Calculated properties

HSE06+D3(BJ) gives a neutral Se interstitial in antifluorite Li2Se (space group Fm-3m) (48-atom cell) a calculated widest gap near the Fermi level of 3.100 eV and a calculated gap between filled and empty levels of 3.100 eV. WC predicts that a (110)-oriented surface of Sc3In2N5 (space group C2/m) (9.1 Å slab) (remark: doubtful: it includes the strain energy of another functional's geometry) has a surface energy of 2.40 J/m2. PBE+D3(BJ) predicts that a sheet of MoAsBr (space group R3m) (2 layers) (remark: doubtful) has a work function of 5.79 eV. DFT (PBEsol) predicts that a tin substitutional on bismuth in InCo3BiS2 (space group R-3m) (1/4 substitution) has a density of states within about 0.4 eV of the Fermi level of 0.556 states/eV per atom, a spin polarisation near the Fermi level of 4.50 %, a net spin moment of the cell of 2.374 μB and a largest spin moment on one atom of 0.229 μB. SevenNet-l3i5+D3(BJ) (machine-learned potential) gives Sn3S5Se (space group P3m1) an elastic constant C44 of 9.77 GPa. r2SCAN meta-GGA gives a neutral interstitial carbon atom in BaPtSi3 (space group I4mm) (25-site supercell) a largest shift of a host atom of 0.458 Å. HSE06 hybrid DFT gives the (001) surface of LuGaO3 (space group C2/m) (11.9 Å film) a calculated smallest direct gap of 3.228 eV. DFT (PBEsol) gives a (110)-oriented surface of Fe3Si (space group Fm-3m) (4.0 Å slab) a density of states within about 0.2 eV of the Fermi level of 1.089 states/eV per atom, a spin polarisation near the Fermi level of -57.21 % and a largest spin moment on one atom of 2.719 μB.